Computed values

Within PET-OMat-S (machine-learned potential), the (100) Fe₂PdAl₂B₂ surface in Cmmm (slab thickness = 5.8 Å) is found to have a surface energy of 2.30 J/m2.